Calculated properties

We ran r²SCAN on amorphous germanium-tellurium-selenium (32 at.% Ge, 16 at.% Te and 52 at.% Se) (remark: a learned potential made the glass) and found that its static dielectric constant is 11.4.
We ran r²SCAN on amorphous Ga-Zn-W-O (cation ratio Ga:Zn:W = 46:37:17) (remark: a learned potential made the glass) and found that its static dielectric constant is 12.1.
We ran r²SCAN on amorphous (Al<sub>0.8</sub>B<sub>0.2</sub>)<sub>2</sub>O<sub>3</sub> (remark: a learned potential made the glass) and found that its static dielectric constant is 7.64.
When amorphous Al-Hf-Ta-O (cation ratio Al:Hf:Ta = 38:35:27) is calculated with r²SCAN (remark: a learned potential made the glass), the static dielectric constant is 14.9.
We ran r²SCAN on amorphous Nb-W-Te-O (cation ratio Nb:W:Te = 28:22:50) (remark: a learned potential made the glass) and found that its static dielectric constant is 23.3.
When amorphous Ge/P-doped SiO<sub>2</sub> (14 cation % Ge and 6 cation % P) is calculated with r²SCAN (remark: a learned potential made the glass), the static dielectric constant is 4.04.
When amorphous Si-Y-Al-O (cation ratio Si:Y:Al = 63:25:12) is calculated with r²SCAN (remark: a learned potential made the glass), the static dielectric constant is 7.32.
We ran r²SCAN on amorphous germanium-tellurium-selenium (38 at.% Ge, 39 at.% Te and 23 at.% Se) (remark: a learned potential made the glass) and found that its static dielectric constant is 18.7.
When amorphous Si<sub>0.639</sub>C<sub>0.25</sub>N<sub>0.111</sub>:H (28 at.% H, density 2.464 g/cm³) is calculated with r²SCAN (remark: a learned potential made the glass), the static dielectric constant is 11.9.
We ran r²SCAN on amorphous Y52Hf27La16Ta5 oxide (remark: a learned potential made the glass) and found that its static dielectric constant is 21.1.
We ran r²SCAN on amorphous Ba-Al-Hf-Sc-O (cation ratio Ba:Al:Hf:Sc = 30:28:23:19) (remark: a learned potential made the glass) and found that its static dielectric constant is 14.0.
We ran r²SCAN on amorphous La-Hf-O (cation ratio La:Hf = 65:35) (remark: a learned potential made the glass) and found that its static dielectric constant is 23.4.
We ran r²SCAN on amorphous Y/Ti-doped HfO<sub>2</sub> (11 cation % Y and 9 cation % Ti) (remark: a learned potential made the glass) and found that its static dielectric constant is 19.0.
When amorphous Hf-La-Ta-O (cation ratio Hf:La:Ta = 58:23:19) is calculated with r²SCAN (remark: a learned potential made the glass), the static dielectric constant is 20.6.
When amorphous Si:H (46 at.% H, density 1.951 g/cm³) is calculated with r²SCAN (remark: a learned potential made the glass), the static dielectric constant is 9.66.
We ran r²SCAN on amorphous Ga-Sn-Zn-O (cation ratio Ga:Sn:Zn = 41:34:25) (remark: a learned potential made the glass) and found that its static dielectric constant is 12.7.
We ran r²SCAN on amorphous Zn-Ti-Te-O (cation ratio Zn:Ti:Te = 38:5:57) (remark: a learned potential made the glass) and found that its static dielectric constant is 16.7.
When amorphous Hf-Ba-La-O (cation ratio Hf:Ba:La = 40:34:26) is calculated with r²SCAN (remark: a learned potential made the glass), the static dielectric constant is 18.4.
When amorphous germanium-phosphorus-selenium-sulfur (36 at.% Ge, 7 at.% P, 51 at.% Se and 6 at.% S) is calculated with r²SCAN (remark: a learned potential made the glass), the static dielectric constant is 11.0.
When amorphous Zn-Hf-Ga-O (cation ratio Zn:Hf:Ga = 73:20:7) is calculated with r²SCAN (remark: a learned potential made the glass), the static dielectric constant is 14.4.
We ran r²SCAN on amorphous Ta51Ti36Si13 oxide (remark: a learned potential made the glass) and found that its static dielectric constant is 19.5.
We ran r²SCAN on amorphous Si67Zr24B9 oxynitride with 16% N (remark: a learned potential made the glass) and found that its static dielectric constant is 7.64.
When amorphous Bi65Pb35 oxide is calculated with r²SCAN (remark: a learned potential made the glass), the static dielectric constant is 25.8.
When amorphous Hf63Nb25Ta12 oxide is calculated with r²SCAN (remark: a learned potential made the glass), the static dielectric constant is 19.9.